Q: What does PBEsol, harmonic give for ThAl₂ [P6/mmm]?
A: The lowest optical phonon at Γ (negative if imaginary) by PBEsol is 148 cm⁻¹, the highest phonon at Γ without the LO shift by PBEsol is 395 cm⁻¹, the lowest phonon among the waves that double the cell (negative if imaginary) by PBEsol is 46 cm⁻¹, the most imaginary phonon (negative, or 0 if there is none) by PBEsol is 0 cm⁻¹, the top of the phonon spectrum by PBEsol is 408 cm⁻¹ and the mean phonon frequency by PBEsol is 202 cm⁻¹.

Q: What does PBEsol, harmonic give for TlGaCl4 [I41/a]?
A: The lowest optical phonon at Γ (negative if imaginary) by PBEsol is 25 cm⁻¹, the highest phonon at Γ without the LO shift by PBEsol is 349 cm⁻¹, the lowest phonon among the waves that double the cell (negative if imaginary) by PBEsol is 16 cm⁻¹, the most imaginary phonon (negative, or 0 if there is none) by PBEsol is 0 cm⁻¹, the top of the phonon spectrum by PBEsol is 379 cm⁻¹ and the mean phonon frequency by PBEsol is 138 cm⁻¹.

Task: estimate the PBEsol, harmonic result for KBaAu₄ [P6/mmm].
Answer: lowest optical phonon at Γ (negative if imaginary) by PBEsol 39 cm⁻¹, highest phonon at Γ without the LO shift by PBEsol 133 cm⁻¹, lowest phonon among the waves that double the cell (negative if imaginary) by PBEsol 17 cm⁻¹, most imaginary phonon (negative, or 0 if there is none) by PBEsol 0 cm⁻¹, top of the phonon spectrum by PBEsol 133 cm⁻¹ and mean phonon frequency by PBEsol 79 cm⁻¹

Q: What does PBEsol, harmonic give for vacancy-ordered double perovskite cesium hexaiodotellurate (element: Cs)?
A: The lowest optical phonon at Γ (negative if imaginary) by PBEsol is 12 cm⁻¹, the highest phonon at Γ without the LO shift by PBEsol is 161 cm⁻¹, the lowest phonon among the waves that double the cell (negative if imaginary) by PBEsol is 14 cm⁻¹, the most imaginary phonon (negative, or 0 if there is none) by PBEsol is 0 cm⁻¹, the top of the phonon spectrum by PBEsol is 179 cm⁻¹ and the mean phonon frequency by PBEsol is 61 cm⁻¹.

Task: estimate the PBEsol, harmonic result for eta-MgZn₂ [P6₃/mmc].
Answer: lowest optical phonon at Γ (negative if imaginary) by PBEsol 78 cm⁻¹, highest phonon at Γ without the LO shift by PBEsol 270 cm⁻¹, lowest phonon among the waves that double the cell (negative if imaginary) by PBEsol 49 cm⁻¹, most imaginary phonon (negative, or 0 if there is none) by PBEsol 0 cm⁻¹, top of the phonon spectrum by PBEsol 270 cm⁻¹ and mean phonon frequency by PBEsol 155 cm⁻¹

Task: estimate the PBEsol, harmonic result for MgPtAl₂ [Cmcm] (element: Pt).
Answer: lowest optical phonon at Γ (negative if imaginary) by PBEsol 89 cm⁻¹, highest phonon at Γ without the LO shift by PBEsol 325 cm⁻¹, lowest phonon among the waves that double the cell (negative if imaginary) by PBEsol 51 cm⁻¹, most imaginary phonon (negative, or 0 if there is none) by PBEsol 0 cm⁻¹, top of the phonon spectrum by PBEsol 347 cm⁻¹ and mean phonon frequency by PBEsol 206 cm⁻¹

Q: What does PBEsol, harmonic give for Li₂CdF₄ [C2/m]?
A: The lowest optical phonon at Γ (negative if imaginary) by PBEsol is 67 cm⁻¹, the highest phonon at Γ without the LO shift by PBEsol is 509 cm⁻¹, the lowest phonon among the waves that double the cell (negative if imaginary) by PBEsol is 41 cm⁻¹, the most imaginary phonon (negative, or 0 if there is none) by PBEsol is 0 cm⁻¹, the top of the phonon spectrum by PBEsol is 598 cm⁻¹ and the mean phonon frequency by PBEsol is 270 cm⁻¹.